First-principles data

LAK on r2SCAN geometries predicts that an O atom (neighbours In at 2.06 Å (which has 6 O), In at 2.18 Å (6 O), In at 2.24 Å (6 O), In at 2.48 Å (5 O); 2.58 Å from the defect) at an O vacancy holding one H (charge +1; as H on metal; the missing O was bonded to 2 In and 1 Ga; nearest metals Ga at 1.9 Å, In at 2.1 Å, In at 2.7 Å, In at 3.3 Å and In at 3.5 Å) in amorphous oxide of In and Ga in the atomic ratio 2:1 (remark: such values missed their lab check; a learned potential made the glass) has a ¹⁷O C_Q of -3.03 MHz and an asymmetry parameter η of the electric field gradient tensor of 0.47.
r2SCAN predicts that an O atom (bonded to 4 In; 3.19 Å from the defect) at an O vacancy (charge 0; the missing O was bonded to 3 In; nearest metals In at 1.6 Å, In at 2.2 Å, In at 2.6 Å, In at 2.8 Å and Ga at 3.0 Å) in amorphous oxide of In and Ga in the atomic ratio 3:1 (remark: such values missed their lab check; a learned potential made the glass) has a ¹⁷O C_Q of 3.80 MHz and an asymmetry parameter η of the electric field gradient tensor of 0.44.
HSE06 predicts that Nb_Zr-F_O in monoclinic ZrO2 (P21/c, No. 14) (lowest-energy structure taken separately for each charge) (remark: the supercell may bias an open shell's anisotropy; not checked against measurements) has a dE_f/dε for biaxial strain in the (001) plane, tension positive, q = 0 of 2 meV/% and a strain coefficient of the formation energy for uniaxial stress along [100], tension positive, charge state q = 0 of -17 meV/%.
PBE0-D3(BJ)/SMD//B3LYP-D4 predicts that the aqueous cleavage of the Si-Ge bond of SiF3-Ge(GeH3)3 (a cluster model of SiGe) by F⁻ (3 further explicit waters, etchant at 1 mol/L, associative path) (remark: this method missed its lab check; rough, as its top isn't a saddle; ωB97M-V's barriers for Ge and SiGe are far above those from measured etch rates) has a maximum Gibbs energy rise from the reactants or any minimum to a later transition state at 25 °C of 36.8 kJ mol⁻¹ and a log10 of the Eyring rate constant per bond (s⁻¹) at 25 °C and 1 M etchant of 6.3.
r2SCAN+rVV10 predicts that the ligand transfer F* + GeCl4 → Cl* + GeFCl3, which hands Cl to a top Hf atom (originally bonded to 5 F and 1 O) on amorphous HfO2 with 6.7 F/nm² (surface unit cell of 1.19 nm²) (remark: one patch of a glass that a learned potential made; the surface is metastable, as it has a lower form) has a Cl-Hf distance of the newly formed bond in the product of 2.35 Å.
HSE06 (partly with r2SCAN force constants) + T-matrix and Boltzmann transport gives a Rh_Zn center in ZnO (1×10^20 uncharged defects per cm³, each with 3 unpaired electrons) (remark: the same calculation in r2SCAN missed its lab check; leaves out scattering by the defect's spin or reorientation; the longest shear waves are probably too slow) an average defect scattering rate of 0.5 THz phonons from mass contrast alone of 0.0037 ns⁻¹ and an average defect scattering rate of 1 THz phonons from mass contrast alone of 0.060 ns⁻¹.
PBEsol ΔSCF on r2SCAN+rVV10 geometries gives an S atom (bonded to 2 O, and to Si of the surface) of intact adsorbed SO2 on bare (001) surface of C54-TiSi2 (surface coverage 0.64 nm⁻²) (remark: not checked against measurements; the thin slab distorts; the surface is metastable, as it has a lower form; at best metastable, as a reacted form is lower) an E_B(S 2p3/2) + Φ(adsorbate-free surface) − E_B(S 2p3/2 of S bonded to 2 O in gas-phase SO2) of -5.63 eV.
LAK ΔSCF on r2SCAN geometries gives a Ga atom (neighbours O at 1.87, 1.94, 1.95, 1.96 and 2.06 Å; nearest metal Ga at 2.77 Å) in amorphous indium gallium zinc oxide with an atomic ratio of In:Ga:Zn = 1:1:2 (quenched, defect-free, sample ID 8) (remark: not checked against measurements; a learned potential made the glass) an E_B(Ga 2p) − ⟨E_B(Ga 2p, defect-free film)⟩ of 0.01 eV.
r2SCAN+rVV10 predicts that the ethanol/Nb(110) adsorption system with a clean substrate surface (coverage 0.81 per nm², reacted: split into C2H5O (on Nb) and H (on Nb), 1 O-H bond opened) (remark: this method missed its lab check; other products may be lower) has a reactive adsorption energy relative to the gas-phase molecule (negative = exothermic) of -3.64 eV.
binary-encounter-Bethe (BEB) theory on G0W0 levels//ωB97X-D3(BJ) predicts that gaseous AlH(tBu) (name: (tert-butyl)hydridoaluminium) (remark: not checked against measurements) has a total ionization cross section at an incident electron energy of 50 eV of 15.8 Å², a total ionization cross section at an incident electron energy of 70 eV of 16.2 Å², a total ionization cross section at an incident electron energy of 100 eV of 15.3 Å², a total ionization cross section at an incident electron energy of 200 eV of 11.6 Å², a total ionization cross section at an incident electron energy of 500 eV of 6.61 Å² and a total ionization cross section at an incident electron energy of 1000 eV of 3.95 Å².
PBEsol gives the band of the rock of CH3 bonded to N (mixed with the rock of CH3 bonded to C; the lower in wavenumber of 2 such; 3 modes per cell) at the reacting site before the step O-H* + (O)2Hf(NEtMe)2* → (O)3Hf(NEtMe)* + HNEtMe (earlier: Hf(NEtMe)4 binds at O-H and loses NEtMe as HNEtMe, then the grafted group loses NEtMe as HNEtMe to another O-H) on amorphous SiO2 with 4.1 OH per nm² (1.5 nm² cell) (remark: such values missed their lab check in r2SCAN+rVV10; one small patch, and a learned potential made the glass) an intensity-weighted band center in the harmonic approximation of 1067 cm^-1.
r2SCAN ΔSCF on r2SCAN+rVV10 geometries gives a Cl atom (bonded to W) of intact adsorbed WCl5 on bare Rh(111) (coverage 1.01 per nm²) (remark: not checked against measurements; includes a rearrangement of the slab; may be in another magnetic state; at best metastable, as a reacted form is lower) a Cl 2p3/2 BE shift, initial-state part (adsorbate-free surface WF added, reference: Cl bonded to H in gas-phase HCl) of -0.63 eV.
optB88-vdW//rev-vdW-DF2 predicts that the decomposition of surface-bound CH3NH2 to surface-bound CH2NH2 and hydrogen adatom on Pt(111) (remark: not checked against measurements) has an energy change of the surface reaction, each species adsorbed on its own of 0.05 eV.
r2SCAN with HSE06 band edges predicts that an Au_i center in tetragonal TiPbO3 (P4mm, No. 99) (under the most favourable growth conditions for the dopant, Δμ_Au = 0 eV relative to the elemental phase) (remark: a lower state may be missing; not checked against measurements) has an E_form at the VBM (q = +3) of 0.49 eV, an E_form at the VBM (q = +2) of 1.96 eV, an E_form at the VBM (q = +1) of 2.93 eV and a formation energy ΔE_f with the Fermi level at the center of the bandgap of 4.46 eV.
r2SCAN-D4//ωB97X-D3(BJ) gives the gas-phase ligand exchange W((CH3)3CN)2(N(CH3)2)2 + SiH2Cl2 → W((CH3)3CN)2(N(CH3)2)Cl + SiH2ClN(CH3)2 (remark: not checked against measurements) a singlet TS enthalpy relative to isolated reactants (T = 298 K) of 8.8 kJ mol⁻¹.
TASK gives Al on Si's site near the interface of SiO2 on the polar faces of 4H-SiC (0.6 Å into the 4H-SiC from interface 1, the Si face, (0001), of 4H-SiC against SiO2, at a site bonded to 3 C + 1 O) (remark: one site in one model; shallow levels aren't counted) a stable charge state q at E_F = E_V (4H-SiC) of 0.00 e and a stable defect charge in the n-type limit (E_F = E_CBM) of 4H-SiC of -1 e.
HSE06 gives Sn_Ga-Be_Ga in monoclinic Ga2O3 (charge +1, spin 1/2, on the Ga site with 4 O at a mean 1.84 Å and the Ga site with 6 O at a mean 2.00 Å, about Cs symmetry, nucleus: Sn with 6 O at 2.02 to 2.09 Å, part of the defect, 3.58 Å from the atom with the most spin) (remark: the isotropic part lacks core polarization) a ¹¹⁹Sn isotropic hyperfine parameter of 0.35 MHz and an axial component b of the tin-119 hyperfine tensor (A∥ = A_iso + 2b) of -0.58 MHz.
RPBE//r2SCAN+rVV10 predicts that the etch step ClF3(g) → ClF2 (on 1 Si) + F (on 1 Si) (ClF3 breaking its Cl-F bond) on Si(111)-(2×2) in the adatom/rest-atom reconstruction, adsorbate-free (surface unit cell of 1.54 nm²) (remark: not checked against measurements) has a reaction energy relative to the separated reactants of -5.77 eV.
DD-RSH-CAM gives a Pd_i center in Ta3N5 (Cmcm, No. 63) (remark: a lower state may be missing; less sure for a partly filled d or f shell; a charge may not be stable; this method missed its lab check) a (+/2+) double donor level above the valence band of 1.30 eV, a (+/2+) double donor level below the conduction band of 1.01 eV, a (0/+) donor level above the valence band of 1.47 eV and a (0/+) donor level below the conduction band of 0.84 eV.
r2SCAN predicts that Br migration by the interstitial mechanism in Ni2Al3 (P-3m1) (at rest Br takes a site of Ni and pushes that atom out, at the highest saddle for diffusion within the (001) plane, Br next to 8 Al and 5 Ni) (remark: rough, from a coarse k-mesh) has an Ω_rel of 17.1 Å3.
rev-vdW-DF2//r2SCAN+rVV10 gives ZrCl4 adsorbed on fluorinated rutile GeO2(110), with 5.6 terminal F and 5.6 bridging F per nm² (coverage 0.93 per nm², intact) (remark: not checked against measurements; depends on the slab's thickness) an E_ads (negative for stable adsorption) of -0.42 eV.
r2SCAN+rVV10 predicts that one CH4 molecule in As2Se3 in the amorphous state (solute at rest in its lowest-energy site in one amorphous cell, centred 2.97 Å from the nearest atom of the solute-free host, minimum solute–host separation r(H–Se) = 2.78 Å) (remark: a learned potential made the glass) has a total Bader charge of the molecule of -0.06 e, a max. bond length (molecule) of 1.094 Å, a maximum atomic displacement of the glass of 0.68 Å and a strain energy stored in the glass of 0.10 eV.
r2SCAN+rVV10 gives the band of the C-H stretch of CH bonded to two C and Ir (the lower in wavenumber of 2 such; one mode per cell) at the reacting site after the step RuCp2 → Ru(C5H5)* + C5H5* on Ir(111) covered by a quarter monolayer of fcc-hollow O in a (2×2) structure (1.0 nm² supercell) (remark: such values missed their lab check in r2SCAN+rVV10; the product may have lower forms) a harmonic vibrational wavenumber ν̃ of 3123 cm^-1, an anharmonic wavenumber ν̃_anh (Morse approximation) of 2992 cm^-1 and a harmonic wavenumber ν̃ of the deuterated analogue (D instead of H) of 2302 cm^-1.
r2SCAN+rVV10 gives a T-phase (P42/nmc) ZrO2 (101) film with 6 layers of metal ions and vacuum on both sides (hkl for a 3.6 × 3.6 × 5.2 Å cell, bare, 2 × (Zr → Sc) and 1 V_O per 45 Å² cell, dopants mid-slab) (remark: not checked against measurements; the doped film is only metastable; the k-mesh can miss a band edge) a higher of the two faces' vacuum levels minus the valence band edge energy of 7.15 eV, a surface ionization potential on the side where the vacuum level lies lower of 6.79 eV, an electron affinity (E_vac − E_C), higher-E_vac face of 2.98 eV, an EA (lower-vacuum-level face) of 2.61 eV and a theoretical VBM–CBM gap (counting any surface states) of 4.17 eV.
rev-vdW-DF2 predicts that the band of the rock of CH3 bonded to Si (mixed with the rock of CH3 bonded to Mo and Si; the lower in wavenumber of 2 such; one mode per cell) at the reacting site after the step SiMe3(NMe2) → SiMe3* + NMe2* on bare Mo(110) (1.1 nm² cell) (remark: such values missed their lab check in r2SCAN+rVV10; the product may have lower forms) has a harmonic vibrational wavenumber ν̃ of 711 cm^-1.
r2SCAN+rVV10 gives O-substituted NbN(100) (10.3 N per nm² replaced, starting from the bare surface) (surface unit cell of 0.78 nm²) (remark: a rebuilt layer, which a real surface needn't reach) a Bader charge before modification (mean), lifted surface Nb bonded to 4 added O of 1.81 e and a mean Bader charge after the modification, lifted surface Nb bonded to 4 O of the added atoms of 2.02 e.
r2SCAN predicts that a Ga atom (neighbours O at 1.83, 1.84 and 1.90 Å; nearest metal Ga at 3.17 Å; 1.62 Å from the defect) with the most spin in its sphere at an O vacancy (charge +1; the missing O was bonded to 1 In and 2 Ga; nearest metals Ga at 1.6 Å, In at 2.1 Å, Ga at 2.8 Å, In at 3.4 Å and Ga at 3.5 Å) in amorphous oxide of In and Ga in the atomic ratio 1:1 (remark: a learned potential made the glass) has a s contribution to the local spin moment in the PAW sphere of 0.073 electrons, an on-site p spin magnetisation within the PAW radius of 0.088 electrons and a local d spin magnetization in the PAW sphere of 0.012 electrons.
PBEsol + defect scattering theory gives interstitial H next to a vacancy of Al in CuAl2 (I4/mcm) (remark: not checked against measurements) an average residual resistivity per at.% over crystal directions, dilute limit of 7.44 μΩ cm per at.%.
optB88-vdW on rev-vdW-DF2 geometries predicts that an ordered monolayer of the carboxylic acid C12H25NO2 (R-COOH → RCOO* + ½ H2, R = 11-aminoundecyl) on clean Au(111) (1-molecule cell, 4.58 molecules/nm²) (remark: this kind of calculation missed its lab check; such changes were mostly too negative; noisy by about 0.05 eV; without the herringbone reconstruction) has a work function change upon coating of -0.81 eV.
B3LYP-D4/C-PCM predicts that the TS1 structure on the aqueous-phase pathway for Si–O scission of Si(OH)2F-OSiH3 (a molecular model of SiO2) by the HF2⁻ anion (1 further explicit water, etchant at 1 mol/L, associative path; at this point: Si-F forms) has an interatomic distance r(Si-O) for the bond to the departing group of 1.638 Å, an imaginary frequency magnitude of 148 cm^-1, a forming Si–F bond distance of 2.168 Å and an angle between the incoming and leaving groups at the reaction center of 83 deg.
r2SCAN predicts that an O atom (bonded to 1 In, 1 Ga and 1 Zn; 3.85 Å from the defect) at interstitial H (charge +1; as a hydroxyl; nearest metals Ga at 2.2 Å, Zn at 2.4 Å, Zn at 2.6 Å, Ga at 2.9 Å and In at 2.9 Å) in amorphous In-Ga-Zn oxide (In:Ga:Zn = 2:1:3) (remark: such values missed their lab check; a learned potential made the glass) has a ¹⁷O C_Q of 6.08 MHz and an asymmetry parameter η of the electric field gradient tensor of 0.65.
HSE06 (relaxed in HSE06) gives F on O's site in amorphous In-Zn oxide (In:Zn = 1:2) (at an O site originally bonded to Zn at 1.92 Å, Zn at 1.99 Å, Zn at 2.06 Å, In at 2.28 Å) (remark: a learned potential made the glass; not checked against measurements; one site in one model; includes a lasting rearrangement of the glass) a Fermi level, counted upwards from the conduction band minimum, at which the ion takes two electrons and parts into a neutral O vacancy and a distant ion (charge +1) of 0.87 eV.